Calculated properties

a-InGaZnO4, In atom (with a share of the trapped electrons; neighbours O at 2.32, 2.37 and 2.51 Å; nearest metal Zn at 3.05 Å; 3.56 Å from the defect) at interstitial H (charge -1; as a hydroxyl; nearest metals Ga at 2.4 Å, In at 2.6 Å, Ga at 2.7 Å, Zn at 2.8 Å and In at 3.3 Å) / LAK on r2SCAN geometries (remark: such values missed their lab check, which had only other elements; a learned potential made the glass; it may ionize in a larger cell; metals trap two of the electrons, and in HSE06 such forms are almost never as stable as charge +1) / ¹¹⁵In C_Q 227 MHz / electric field gradient asymmetry parameter 0.86